| Crystal | Symmetry | Case | Functional | Remark | Specific surface energy [J/m2] |
|---|---|---|---|---|---|
| Ta2IrAl3 (10-10) surface | P63/mmc, No. 194 | 13.3 Å film | HSE06 | doubtful: it includes the strain energy of another functional's geometry | 2.03 |
| Zr5Ti4Ir4 (1 0 1) surface | I4/m, No. 87 | 11.9 Å film | PBEsol | - | 2.06 |
| ordered Ga0.5Al0.5Sb (1 0 0) surface | Pmn21, No. 31 | 17.3 Å film | LAK | doubtful: it includes the strain energy of another functional's geometry | 0.55 |
| Sr2PtH6 (1 1 0) surface | Cmce, No. 64 | 5.1 Å film | vdW-DF2 | doubtful: it includes the strain energy of another functional's geometry | 0.60 |
| ZrPd2Al5 (1 0 0) surface | I4/mmm, No. 139 | 8.2 Å film | HSE06 | doubtful: it includes the strain energy of another functional's geometry | 1.73 |
| BaHgAsF (1 0 0) surface | P4/nmm, No. 129 | 6.7 Å film | r²SCAN | - | 0.54 |
| Mg6AgAl | I4/mmm | (100) surface, 8.9 Å film | PBEsol | - | 0.80 |
| Ag3Cu | P4/nmm | (100) surface, 8.5 Å film | EAM (force field) | - | 1.07 |
| BaIr2BAs | I4mm | (100) surface, 7.9 Å film | PET-OMAD-S (machine-learned potential) | - | 1.29 |
| ZrNb4Mn5 (1 0 1) surface | P4/mmm, No. 123 | 6.0 Å film | r²SCAN | doubtful: it includes the strain energy of another functional's geometry | 2.22 |
| La2Cu2O5 (0 1 0) surface | Pbam, No. 55 | 5.2 Å film | MACE-MPA-0 (machine-learned potential) | - | 0.51 |
| Sc2Ti2Sn2N (0 0 1) surface | I4/mmm, No. 139 | 7.4 Å film | r²SCAN | - | 0.72 |